r2SCAN meta-GGA gives FeGeS [#14] an elastic constant C46 of -0.7 GPa.

r2SCAN meta-GGA predicts that Cr3Ir5 [#38] has an elastic constant C44 of 178 GPa, an elastic constant C55 of 119 GPa and an elastic constant C66 of 144 GPa.

r2SCAN meta-GGA predicts that Ti3Rh4Cu [#166] (remark: elastically unstable) has an elastic constant C11 of 295 GPa, an elastic constant C12 of 193 GPa, an elastic constant C13 of 151 GPa, an elastic constant C33 of 319 GPa, an elastic constant C44 of 22.4 GPa and an elastic constant C14 of -45.0 GPa.

r2SCAN meta-GGA predicts that CaLaPtCu [#38] has an elastic constant C44 of 24.4 GPa, an elastic constant C55 of 27.3 GPa and an elastic constant C66 of 22.2 GPa.